Calculated properties

## m-HfO2, Nb_Hf–Y_Hf pair, charge +1, spin 1/2, about C1 symmetry, nucleus: Nb with 7 O at 1.88 to 2.24 Å, part of the defect, 3.71 Å from the atom with the most spin
DD-PBE0 on HSE06 geometries results
remark: not checked against measurements; the sign means little, as η is near 1
eQV_zz/h of the ⁹³Nb nucleus: -67.4 MHz

## diamond-cubic Ge, Nb_Ge defect, at the measured lattice, charge -1, spin 1, about Td symmetry, nucleus: Nb with 4 Ge at 2.53 Å, part of the defect and with the most spin
HSE06 results
remark: not checked against measurements
eQV_zz/h of the ⁹³Nb nucleus: 0.00 MHz

## rock-salt MgO, Nb_Mg defect, charge +2, spin 1/2, about D4h symmetry, nucleus: Nb with 6 O at 2.00 to 2.09 Å, part of the defect and with the most spin
PBEsol on HSE06 geometries results
remark: not checked against measurements
eQV_zz/h of the ⁹³Nb nucleus: -30.2 MHz